The selenium-oxygen pair (Se_Si–O_i) in diamond cubic silicon (charge +2, atom: Se with 4 Si at 2.43 to 2.53 Å and 1 O at 2.92 Å, part of the defect) was studied in HSE06 ΔSCF on r2SCAN geometries (remark: such values missed their lab check, which had only other elements; one k-point can split like atoms by about 0.3 eV; less sure, as charge may have moved towards the hole), where its Se 3d binding energy minus that of selenium substituting for silicon in charge state 0 equals 1.33 eV.